{"formula": "diamond cubic Si", "sg": "Fd-3m", "case": "interstitial Sc, charge 0, spin 3/2, about Td symmetry, nucleus: Si with 4 Si at 2.35 Å, 9.73 Å from the atom with the most spin, mean of 12 alike", "xc": "DD-PBE0 on HSE06 geometries", "remark": "the ground state is unsure; sensitive to the k-mesh; the isotropic part lacks core polarization", "isotropic ²⁹Si hyperfine coupling a [MHz]": -3.61, "axial ²⁹Si hyperfine coupling b (A∥ = a + 2b) [MHz]": -0.04}
{"formula": "4H-SiC", "case": "oxygen-for-carbon substitution paired with interstitial fluorine (O_{C}–F_{i}), 4H polytype, charge 0, spin 1/2, on the quasi-cubic site of C, about Cs symmetry, nucleus: Si with 3 C at 1.84 to 1.85 Å and 1 F at 1.98 Å, with the most spin", "xc": "r2SCAN on HSE06 geometries", "remark": "the isotropic part lacks core polarization", "isotropic ²⁹Si hyperfine coupling a [MHz]": -108, "axial ²⁹Si hyperfine coupling b (A∥ = a + 2b) [MHz]": -43.7}
{"formula": "beta-Si3N4", "sg": "#176", "case": "aluminum-for-silicon substitution paired with interstitial oxygen (Al_{Si}–O_{i}), charge +1, spin 1, about C1 symmetry, nucleus: Si with 4 N at 1.71 to 1.77 Å, 1.77 Å from the atom with the most spin", "xc": "HSE06", "remark": "the isotropic part lacks core polarization", "isotropic ²⁹Si hyperfine coupling a [MHz]": 11.5, "axial ²⁹Si hyperfine coupling b (A∥ = a + 2b) [MHz]": -0.04}
{"formula": "alpha-quartz SiO2", "sg": "#154", "case": "scandium-for-silicon substitution (Sc_{Si}), charge 0, spin 1/2, about C1 symmetry, nucleus: Si with 4 O at 1.59 to 1.63 Å, 4.18 Å from the atom with the most spin", "xc": "PBEsol on HSE06 geometries", "remark": "HSE06, which gave the structure, may spread the hole too far; the isotropic part lacks core polarization", "isotropic ²⁹Si hyperfine coupling a [MHz]": 7.09, "axial ²⁹Si hyperfine coupling b (A∥ = a + 2b) [MHz]": -0.56}
{"formula": "Si2N2O", "sg": "Cmc21", "case": "C on N's site next to a vacancy of O, charge 0, spin 1/2, about C1 symmetry, nucleus: Si with 1 O at 1.63 Å and 3 N at 1.71 to 1.73 Å, 4.43 Å from the atom with the most spin", "xc": "DD-PBE0 on HSE06 geometries", "remark": "the isotropic part lacks core polarization", "isotropic ²⁹Si hyperfine coupling a [MHz]": -6.32, "axial ²⁹Si hyperfine coupling b (A∥ = a + 2b) [MHz]": -0.65}
{"formula": "zinc-blende SiGe", "sg": "F-43m", "case": "B on Ge's site next to interstitial H, an ordered alloy, charge -1, spin 1/2, about C3v symmetry, nucleus: Si with 1 H at 1.75 Å and 3 Ge at 2.37 Å, with the most spin", "xc": "HSE06", "remark": "this charge is never the stable one; probably depends on the cell's size; the isotropic part lacks core polarization", "isotropic ²⁹Si hyperfine coupling a [MHz]": -169, "axial ²⁹Si hyperfine coupling b (A∥ = a + 2b) [MHz]": -30.0}